Calculated properties

When Ta$_{3}$Nb$_{4}$Mn (space group P4/mmm, tetragonal) is calculated with SevenNet-0 (machine-learned potential), the average volume per atom is 17.4 Å³ per atom.

We ran optPBE-vdW on Ge substituting for As in Al5P3AsSb (space group R3m) (1 in 4) (remark: doubtful: the moment doesn't fit the electron count, so bands are partly filled on this k-mesh) and found that its total spin moment per cell is 0.556 μ_B and its max. atomic spin moment m$_{s}$ is 0.046 μ_B.

When Ti substituting for Sc (site 2 of 2) in Sc2CdSnO6 (space group R3) (1 in 8) is calculated with DFT-r2SCAN, the total spin moment per cell is 0.926 μ_B and the max. atomic spin moment m$_{s}$ is 0.692 μ_B.

We ran DFT-r2SCAN on a substitutional antimony impurity at the silicon site in monoclinic gadolinium orthosilicate (1 in 4) and found that its total spin moment per cell is 57 μ_B and its max. atomic spin moment m$_{s}$ is 6.927 μ_B.